compound  space group  system  method  remark  result
4H-silicon carbide  -  Al on the C site, quasi-cubic C site, spin moment 2 μB in charge state +3 and 1 μB in charge state +2  HSE  the spin is unsure; the same atoms are lower as another defect; such values missed their lab check  Franck–Condon shift dFC in charge state +3, from the geometry of charge state +2 0.44 eV; SHR in charge state +3, from the geometry of charge state +2 8.3; effective vibrational quantum ħΩ at charge +3 along the generalized coordinate Q between charge states +3 and +2 46 meV; Franck–Condon shift dFC in charge state +2, from the geometry of charge state +3 0.46 eV; SHR in charge state +2, from the geometry of charge state +3 8.3; effective vibrational quantum ħΩ at charge +2 along the generalized coordinate Q between charge states +3 and +2 50 meV
HZO  No. 7  Ge on the Hf site, total magnetization (μB): 0 for q = 0, 1 for q = -1  r²SCAN  one charge is never the lowest (negative U); such values missed their lab check  Franck–Condon shift dFC in charge state 0, from the geometry of charge state -1 1.63 eV
rutile TiO2  P42/mnm  Hg on Ti's site, net spin 1 μB at charge -1 and 0 μB at charge -2  HISS  one charge is never the lowest (negative U); depends on the cell's size; such values missed their lab check  Franck–Condon shift dFC in charge state -1, from the geometry of charge state -2 0.99 eV; SHR in charge state -1, from the geometry of charge state -2 19; effective vibrational quantum ħΩ at charge -1 along the generalized coordinate Q between charge states -1 and -2 45 meV; Franck–Condon shift dFC in charge state -2, from the geometry of charge state -1 1.08 eV; SHR in charge state -2, from the geometry of charge state -1 22; effective vibrational quantum ħΩ at charge -2 along the generalized coordinate Q between charge states -1 and -2 44 meV
alpha-quartz silica  No. 154  S–Sn defect pair (S_O–Sn_Si), μ_tot(q = +2) = 0 μB, μ_tot(q = +1) = 1 μB, q = +2 in a metastable atomic configuration  HSE  it has rearranged away from the named sites; one charge is never the lowest (negative U); such values missed their lab check  Franck–Condon shift dFC in charge state +1, from the geometry of charge state +2 3.46 eV